DFT results

DFT-PBE gives Ta2IrCo5 (Amm2) (remark: doubtful: it includes the strain energy of another functional's geometry) an energy of formation of -0.3 eV per atom.

DFT-PBE predicts that KScSn2O6 (P4/mmm) has an energy of formation of -1.8 eV per atom.

DFT-r2SCAN predicts that NbGe2 (Fddd) (remark: doubtful: it includes the strain energy of another functional's geometry) has an energy of formation of -0.3 eV per atom. Measurements on NbGe2 (P6222) find a formation enthalpy of -20.8 kcal/mol (298 K).

DFT-PBEsol gives HfTiVN3 (P-3m1) an energy of formation of -1.7 eV per atom.

MACE-MPA-0 (machine-learned potential) predicts that BiScO3 (P3m1) has an energy of formation of -2.4 eV per atom.

DFT-PBEsol predicts that Ni2AuPb (Fm-3m) has an energy of formation of 0.1 eV per atom.

DFT (LDA) gives AlVGe2 (R3m) (remark: doubtful: it includes the strain energy of another functional's geometry) an energy of formation of 0.1 eV per atom.

SevenNet-l3i5+D3(BJ) (machine-learned potential) gives ordered SrTi0.5Hf0.5O3 (I4/m) an energy of formation of -3.4 eV per atom.

AM05 gives Sr2TiSnO6 (P4/mmm) an energy of formation of -2.8 eV per atom.

DFT-PBEsol predicts that Ga7PAs6 (R3) has an energy of formation of -0.3 eV per atom.

MACE-MPA-0 (machine-learned potential) predicts that Y2SSe2 (P-6m2) has an energy of formation of -1.7 eV per atom.

PET-OMAD-S (machine-learned potential) gives MgLi6Zn (P4/mmm) an energy of formation of 0.0 eV per atom.

DFT-PBEsol predicts that Co2Ni2Ru (R-3m) (remark: not the ground state) has an energy of formation of 0.1 eV per atom.

DFT-PBE gives InSbTe3 (Cc) an energy of formation of -0.1 eV per atom.

PET-OMAD-S (machine-learned potential) gives TaNb4CN4 (P3m1) an energy of formation of -1.2 eV per atom.

PBE+D3 gives B4N3As (Imm2) (remark: doubtful: it includes the strain energy of another functional's geometry) an energy of formation of -0.2 eV per atom.

DFT-PBE gives Mn2As (P-62m) an energy of formation of -0.2 eV per atom.

DFT-PBEsol predicts that ZrHfO4 (I-4m2) has an energy of formation of -3.6 eV per atom.

DFT-r2SCAN predicts that ordered Cd0.2Zn0.8S (R3m) (remark: doubtful: it includes the strain energy of another functional's geometry) has an energy of formation of -0.9 eV per atom.

DFT-PBE gives Li2CoSn (P-3m1) an energy of formation of -0.1 eV per atom.

PBE+U gives Li3Ni4SnO8 (P-1) an energy of formation of -1.7 eV per atom.

DFT-PBE gives Hf4Mo2CN5 (P-3m1) (remark: doubtful: it includes the strain energy of another functional's geometry) an energy of formation of -0.9 eV per atom.

DFT-PBE gives Ni2HgSe3 (P-3m1) an energy of formation of -0.3 eV per atom.

DFT-PBE predicts that ZrNb (R-3m) has an energy of formation of 0.2 eV per atom.